We ran LAK on r²SCAN geometries on a Zn atom (neighbours O at 1.89, 1.91 and 1.93 Å; nearest metal In at 3.22 Å; 3.29 Å from the defect) at interstitial H (charge +1; as a hydroxyl; nearest metals Zn at 2.4 Å, Ga at 2.5 Å, Zn at 2.7 Å, Zn at 3.3 Å and Zn at 3.3 Å) in amorphous InGaZnO4 of low density (4.75 g/cm³) (remark: such values missed their lab check; a learned potential made the glass; includes a lasting rearrangement of the glass) and found that its ⁶⁷Zn C_Q is 50.6 MHz and its η_Q is 0.17.